At the HSE06 ΔSCF on r2SCAN+rVV10 geometries level, a surface Hf atom (bonded to 6 O, and to O of the adsorbate; 3.0 Å below the adsorbate-free surface's top heavy atom) beside the adsorbed product of the step O-H* + Ti(OiPr)4 → O-Ti(OiPr)3* + iPrOH on amorphous HfO₂ with a surface OH density of 6.7 nm⁻² (surface coverage 0.84 nm⁻²) (remark: its lab check passed, but had no case like this; one small patch, and a learned potential made the glass; its calibration, in a metal, may not carry over; the product may have lower forms; less sure for a transition metal in a compound) shows an EB(Hf 4f7/2) (adsorbate-free surface E_vac = 0, calibrated to one experimental line) of 21.01 eV.